First-principles data

According to SevenNet-l3i5 (machine-learned potential), HfZnO3 [Cm] has a bulk modulus of 91 GPa.
At the PET-OMAD-S (machine-learned potential) level, TaZrSi2 [Pmc21] shows a bulk modulus of 163 GPa.
According to PET-OMat-S (machine-learned potential), TaSiC2 [R3m] has a bulk modulus of 193 GPa.
According to DFT (r2SCAN), face-centered cubic gold has a bulk modulus of 155 GPa. In experiments on it, the bulk modulus is 173 GPa (fcc).
At the PET-OMat-S (machine-learned potential) level, Ni3ZnO4 [R-3m] shows a bulk modulus of 192 GPa.
At the SevenNet-0 (machine-learned potential) level, SnHfCd2O6 [R3] shows a bulk modulus of 153 GPa.
At the DFT (PBE) level, elemental silver [Fm-3m] shows a bulk modulus of 89 GPa. In experiments on it, the bulk modulus is 105 GPa.
At the PET-MAD-S 1.6 (machine-learned potential) level, SnMg4N4 [P-43m] shows a bulk modulus of 116 GPa.
According to PET-OMat-S (machine-learned potential), ordered ZnS0.25Se0.5Te0.25 [Ama2] has a bulk modulus of 54 GPa.
At the r2SCAN+rVV10+SOC level, In2LaN3 [P-3m1] shows a bulk modulus of 159 GPa.
At the SevenNet-l3i5 (machine-learned potential) level, Ti3Co3Ge2Si [P-6] shows a bulk modulus of 156 GPa.
According to PET-MAD-S 1.6 (machine-learned potential), gallium(III) arsenide [P63/mmc] has a bulk modulus of 84 GPa. Experiment gives GaAs (zincblende, F-43m) a bulk modulus of 78.4 GPa.
According to PET-OMat-S (machine-learned potential), Al3FeLa2 [R-3m] has a bulk modulus of 71 GPa.
At the EAM (force field) level, Pt7Cu [Fm-3m] shows a bulk modulus of 280 GPa.
According to PET-OMat-S (machine-learned potential), AuCuSn8 [C222] has a bulk modulus of 47 GPa.
At the DFT (r2SCAN) level, Na3BiO4 [I-42m] shows a bulk modulus of 46 GPa.
At the PET-OMAD-S (machine-learned potential) level, HfTaNb2N4 [P2/m] shows a bulk modulus of 305 GPa.
According to PET-MAD-S 1.6 (machine-learned potential), ordered Sn0.25Ge0.125Si0.625 [Cm] has a bulk modulus of 70 GPa.
According to PET-OMat-S (machine-learned potential), AuCdSi8 [Cmmm] (remark: doubtful: it relaxed to a cell whose proportions differ from the given one's by over 8%) has a bulk modulus of 83 GPa.
At the PET-MAD-S 1.6 (machine-learned potential) level, ordered TlCl0.25Br0.75 [Cmmm] shows a bulk modulus of 21 GPa.
According to PET-OMat-S (machine-learned potential), Ga7AlSb8 [P-4m2] has a bulk modulus of 46 GPa.
At the PET-OMAD-S (machine-learned potential) level, Sc4AlGaN6 [C2] shows a bulk modulus of 213 GPa.
According to PET-MAD-S 1.6 (machine-learned potential), ZrSi3Ge4 [Pm] has a bulk modulus of 85 GPa.
At the SevenNet-0 (machine-learned potential) level, NbZr2Hf2N5 [R3m] shows a bulk modulus of 279 GPa.